{"compound": "ReK₂N₃", "space_group": "Cmcm, no. 63", "method": "DFT-r2SCAN", "electron density of states mass [m_e]": 1.5, "effective density of conduction states at 300 K [per cm³]": 4.8e+19, "distance to the next conduction band [eV]": 2.07, "hole mass [m_e]": 9.5, "hole density of states mass [m_e]": 13, "effective density of valence states at 300 K [per cm³]": 1.2e+21}